First-principles data

Task: estimate the r2SCAN result for Rh4Co6NiRu (P-1).
Answer: net magnetization 1.35 μ_B/atom

Q: What does HSE06 give for IrCo5 (Cm)?
A: The net magnetization is 1.75 μ_B/atom.

Task: estimate the HSE12 result for the (10-11) corundum-type divanadium trioxide surface (R-3c) (t_film = 6.0 Å).
Answer: net magnetization 0.80 μ_B/atom

Task: estimate the r2SCAN result for the (110) CoNi4 surface (I4/m) (t_film = 7.8 Å).
Answer: net magnetization 1.00 μ_B/atom